Computed values

r2SCAN run on one additional F atom incorporated in an amorphous Al60Ti40 matrix, in one cell, at the highest saddle of the easiest endless path, with nearby atoms Al 2.01, Al 2.04, Ti 2.06, Ti 2.26, Ti 2.30 Å away (remark: a learned potential made the glass; no mode is imaginary here, as the unstable one also moves the host) finished: wavenumber of the lowest of three localised fluorine modes in a rigid host = 181 1/cm, F vibrational frequency (host atoms fixed, middle of three modes) = 192 1/cm, ω_max of the three F vibrational modes in the frozen-host approximation = 326 1/cm
r2SCAN run on one additional F atom incorporated in an amorphous W2C matrix, in one cell, at the most stable site, with nearby atoms W 2.21, W 2.25, W 2.39, C 2.50, W 2.62, W 2.79 Å away (remark: a most stable site has a host atom moved to another place, and a lower one may have been missed; a learned potential made the glass) finished: wavenumber of the lowest of three localised fluorine modes in a rigid host = 177 1/cm, F vibrational frequency (host atoms fixed, middle of three modes) = 296 1/cm, ω_max of the three F vibrational modes in the frozen-host approximation = 341 1/cm